Simulation summary

compound	symmetry	theory	remark	volume [Å³/atom]
Mn2FeCo	#71	PBEsol	-	10.7
Ge2BiGaS5	#156	rev-vdW-DF2	doubtful: it relaxed to a cell whose proportions differ from the given one's by over 8%	21.6